According to HSE06, rhombohedral WCs<sub>3</sub>O<sub>3</sub>F<sub>3</sub> (space group R3) has a theoretical lowest direct band-gap energy E<sub>dir</sub> of 6.191 eV.
According to HSE06, tetragonal V<sub>3</sub>Ta<sub>2</sub>HfC<sub>6</sub> (space group P4/mmm) has an enthalpy of formation of -0.58 eV atom⁻¹.
At the rVV10 level, Mo2ZrS3Te3 (space group P3m1) shows a lowest zone-center optical phonon frequency (negative if imaginary) of 19.20 cm⁻¹.
At the HSE06 level, orthorhombic MgBaSeS (space group Pmm2) shows an enthalpy of formation of -1.86 eV atom⁻¹.